{"formula": "CaHfO3", "sg": "R-3", "case": "(11-20) surface, 8.3 Å film", "xc": "HSE", "calculated band gap [eV]": 5.3}
{"formula": "BaHgSnS4", "sg": "Ama2, No. 40", "case": "neutral missing Hg atom (VHg), 28-atom supercell, referenced to the pure elements", "xc": "HSE", "remark": "doubtful: it includes the strain energy of another functional's geometry", "defect formation energy [eV]": 3.5}
{"formula": "ordered Mg0.75Zn0.25La", "sg": "P4/mmm, No. 123", "case": "neutral missing Zn atom (VZn), 32-atom simulation cell", "xc": "LDA", "density of states within about 0.4 eV of the Fermi level [states/eV per atom]": 1.022}
{"formula": "β-tellurium monoiodide", "case": "Bi-on-Te substitution (BiTe) (5-fold site), 1-in-12 replacement", "xc": "rVV10", "substitution energy [eV]": -0.1}
{"formula": "(100)-oriented IrNi surface", "sg": "I41/amd, No. 141", "case": "film thickness 5.4 Å", "xc": "vdW-DF-C09", "calculated band gap [eV]": 0.0}
{"formula": "ScHfN2", "sg": "R-3m, No. 166", "xc": "PET-OMat-S (machine-learned potential)", "energy of formation [eV/atom]": -2.0}
{"formula": "(110)-oriented half-Heusler CaAuBi surface", "case": "film thickness 4.8 Å", "xc": "PET-OMAD-S (machine-learned potential)", "surface energy [J/m2]": 0.7}
{"formula": "(100)-oriented KTlS surface", "sg": "P21/m, No. 11", "case": "film thickness 16.7 Å", "xc": "LDA", "ionization energy [eV]": 3.6}
{"formula": "2H-ScCuO2", "case": "Sr-on-Sc substitution (SrSc), 1-in-8 replacement", "xc": "GGA-PBEsol", "calculated widest gap near the Fermi level [eV]": 2.219, "calculated gap between filled and empty levels [eV]": 0.000, "expt.": "undoped ScCuO2 (phase not stated): optical gap 3.3 eV"}
{"formula": "(11-20)-oriented TiNbMo surface", "sg": "P3m1, No. 156", "case": "film thickness 11.2 Å", "xc": "r²SCAN", "work function [eV]": 4.5}
{"formula": "Ir4Ni", "sg": "R-3m", "case": "(10-11) surface, 9.3 Å film", "xc": "LDA", "density of states within about 0.2 eV of the Fermi level [states/eV per atom]": 1.447}
{"formula": "(010)-oriented Ag2CdSiSSe3 surface", "sg": "Cm, No. 8", "case": "film thickness 8.2 Å", "xc": "HISS", "electron affinity [eV]": 4.2}